- ZnCuSeS in R3m, no. 160: r2SCAN meta-GGA plasma frequency 3.67 eV, rms Fermi velocity 4.38 ×10⁵ m/s, resistivity times mean free path 16.7 ×10⁻¹⁶ Ω m², lowest plasma frequency 3.27 eV, highest plasma frequency 3.86 eV, resistivity times mean free path along best axis 15.2 ×10⁻¹⁶ Ω m²
- GaTiPt2 in Pmmn, no. 59: r2SCAN meta-GGA permittivity at 633 nm (ε1) 3.7, permittivity at 633 nm (ε2) 23